DFT results

We ran DFT-r2SCAN on Sr2PdTiO5 (space group Cmcm) and found that its cell volume per atom is 13.1 A^3/atom.